low-density amorphous structure of InGaZnO4 at 5.24 grams per cubic centimetre, O atom (neighbours Zn at 1.98 Å (which has 4 O), Zn at 1.99 Å (4 O), In at 2.20 Å (3 O), In at 2.30 Å (6 O); 5.43 Å from the defect) at an O vacancy holding one H (charge 0; as H on metal; the missing O was bonded to 2 Ga and 1 Zn; nearest metals Zn at 1.8 Å, Ga at 2.0 Å, Ga at 2.8 Å, Ga at 3.7 Å and Ga at 4.0 Å); HSE06 on r2SCAN geometries (remark: a learned potential made the glass; this form is never the stable one in HSE06); net s spin on the atom (in its PAW sphere) 0.009 electrons; net p spin on the atom (in its PAW sphere) 0.056 electrons